Calculated properties

With r2SCAN+rVV10, we obtain for monoclinic KLiThTe₃ (P2₁/m, #11) an absolute value of eQV_zz/h at the lithium nucleus of 0.034 MHz, a max. NQR freq. (Li) of 0.019 MHz, a main component Vzz of the EFG tensor at Th of 6.88 ×10²¹ V/m², a (Vxx − Vyy)/Vzz at the Th site of 0.68, an absolute value of eQV_zz/h at the thorium nucleus of 517 MHz and a max. NQR freq. (Th) of 144 MHz.

With r²SCAN, we obtain for orthorhombic TiV₂Sb (Ama2, #40) an absolute value of eQV_zz/h at the antimony nucleus of 33.8 MHz and a max. NQR freq. (Sb) of 9.57 MHz.